Calculated properties

CoSi2, open step along [11-2] on the (111) surface, fluorite structure, unreconstructed, terrace ending in a whole Si-Co-Si layer, one layer high, from the vicinal (153) surface with terraces 5.6 Å wide, third lowest-energy edge termination in PBEsol at midway chemical potentials, whose least coordinated atom is Co with 4 neighbours, with 1 fewer Si atom per period than the crystal and its terraces would have, for the Co atom with 6 neighbours within 2.76 Å; PBEsol; displacement Δz from the ideal bulk site along the outward normal of the vicinal surface: 0.00 Å; mean signed deviation of bond lengths from their bulk values: -0.7 %; occupied d-band center relative to the Fermi level: -2.00 eV